DFT results

formula; system; theory; remark; result
heterostructure of SiO₂ on 4H-SiC with (112̄0) substrate orientation; "Si dangling bond (backed by three C) with added F (charge +2; at the interface; nearest its centre are F at 0.8 Å, Si at 0.8 Å and C at 2.2 Å) in a stack"; PBEsol on HSE06 geometries; "atoms' shifts narrowly missed their lab check; one small model of the interface; includes a wider rearrangement of the stack"; "initial-state O 1s binding-energy shift caused by the defect (one atom 3.4 Å from the defect's centre) 1.07 eV; initial-state C 1s binding-energy shift caused by the defect (one atom 3.4 Å from the defect's centre) 0.68 eV; initial-state Si 2p binding-energy shift caused by the defect (one atom 3.7 Å from the defect's centre) 0.98 eV; initial-state C 1s binding-energy shift caused by the defect (one atom 3.8 Å from the defect's centre) 0.75 eV; initial-state Si 2p binding-energy shift caused by the defect (one atom 3.8 Å from the defect's centre) 0.98 eV; initial-state Si 2p binding-energy shift caused by the defect (one atom 3.9 Å from the defect's centre) 0.76 eV"
fluorinated (1̄11) facet of m-HfO₂ (θ_F = 18.3 nm⁻²); "C atom (bonded to 3 H and C; one of 2 alike) of intact adsorbed acetylacetone (enol), coverage 0.76 per nm²"; HSE06 ΔSCF on r2SCAN+rVV10 geometries; "not checked against measurements; the surface is metastable, as it has a lower form; a bond of the surface opens"; core-level C 1s binding-energy shift (relative to C bonded to 3 H and C in gaseous Hacac, 1.50 Å from its heavy neighbour) 1.49 eV